Calculated properties

crystal & symmetry & method & remark & excess enthalpy over a mechanical mixture of P4/mmm Mg2CeSi2 and P4/mmm Mg2NdSi2 [meV per atom] \\
\hline
Mg4CeNdSi4 & I4/mmm & DFT-PBEsol & doubtful & -0.386 \\